DFT results

Formula & Symmetry & Theory & Permittivity at 633 nm (ε1) & Permittivity at 633 nm (ε2) \\
\hline
CaSc4Ag5 & #123 & DFT-r2SCAN & -3.1 & 6.7 \\
IrAu5Zn6 & C2/m & DFT-r2SCAN & -14 & 12 \\
Li6Sr3Pb5 & Immm & DFT-r2SCAN & 5.2 & 16 \\
BaPtSb & #194 & r²SCAN+rVV10 & -2.8 & 6.9 \\